{"compound": "WMo2", "space_group": "P-3m1", "method": "optB88-vdW", "density of states within about 0.2 eV of the Fermi level [states/eV per atom]": 0.591, "mean Fermi velocity [10⁵ m/s]": 7.371}
{"compound": "Ni2CaO4", "space_group": "I4_1/a", "system": "under biaxial strain of +3.6% in the (001) plane", "method": "GGA-PBEsol", "lattice constant a [Å]": 5.810, "lattice constant c [Å]": 9.264, "density [g/cm³]": 4.704, "mean distance to the nearest neighbour [Å]": 1.901, "shortest distance from Ca to its first shell of neighbours [Å]": 2.440, "longest distance from Ca to its first shell of neighbours [Å]": 2.514}
{"compound": "Cu4NiCo3", "space_group": "C2", "system": "under biaxial strain of -0.5% in the (100) plane", "method": "GGA-PBEsol", "volume [Å³/atom]": 10.8}
{"compound": "Ca2OI2", "space_group": "Cmmm", "method": "GGA-PBE", "volume [Å³/atom]": 28.5}
{"compound": "Mn2P (dimanganese phosphide)", "space_group": "P-62m", "method": "PW91", "net magnetic moment [μB/atom]": 1.20}
{"compound": "PdPtTe2", "space_group": "P-3m1", "system": "at 3 GPa", "method": "revPBE", "density of states within about 0.2 eV of the Fermi level [states/eV per atom]": 0.530}
{"compound": "ordered In0.8Ga0.2Sb", "space_group": "Cm", "system": "under biaxial strain of -1.2% in the (001) plane", "method": "SevenNet-l3i5 (machine-learned potential)", "volume [Å³/atom]": 34.8}
{"compound": "HfZr3C4", "space_group": "C2/m", "system": "-3% biaxial strain in the (010) plane", "method": "RPBE", "volume [Å³/atom]": 12.6}
{"compound": "ordered RbO3I0.5Br0.5", "space_group": "Cm", "method": "GGA-PBEsol", "bulk modulus [GPa]": 23}
{"compound": "ordered In0.5Ga0.5AlO3", "space_group": "R3", "method": "PBE+D3(BJ)", "remark": "without LO-TO splitting", "highest zone-center phonon frequency [cm-1]": 690}
{"compound": "PtVS2Se2", "system": "isolated sheet", "method": "GGA-PBE", "density of states within about 0.2 eV of the Fermi level [states/eV per atom]": 0.370, "spin polarisation near the Fermi level [%]": 70.99, "largest spin moment on one atom [μB]": 1.160}
{"compound": "tetragonal barium peroxide", "space_group": "I4/mmm", "system": "+5.4% [001]/[100] shear strain", "method": "LAK", "mean electron effective mass [m_e]": 0.58}
{"compound": "ZrTi3Se8", "space_group": "P-4m2", "method": "GGA-PBEsol", "lattice constant a [Å]": 5.110, "lattice constant c [Å]": 10.30, "density [g/cm³]": 5.348, "mean distance to the nearest neighbour [Å]": 2.522, "shortest distance from Ti to its first shell of neighbours [Å]": 2.500, "longest distance from Ti to its first shell of neighbours [Å]": 2.555}
{"compound": "ordered InTe0.5Se0.25S0.25", "space_group": "P3m1", "system": "under biaxial strain of -3% in the (0001) plane", "method": "PBE+D3(BJ)", "lattice constant a [Å]": 4.019, "lattice constant c [Å]": 17.32, "density [g/cm³]": 5.659, "mean distance to the nearest neighbour [Å]": 2.704, "shortest distance from S to its first shell of neighbours [Å]": 2.575, "longest distance from S to its first shell of neighbours [Å]": 2.575}
{"compound": "Si2GeN4", "space_group": "P21/m", "system": "+2% uniaxial strain along [100], other dimensions held", "method": "GGA-PBE", "mean electron effective mass [m_e]": 0.52}
{"compound": "Al3In2As3Sb2", "space_group": "Cm", "method": "GGA-PBE", "formation energy [eV/atom]": -0.26}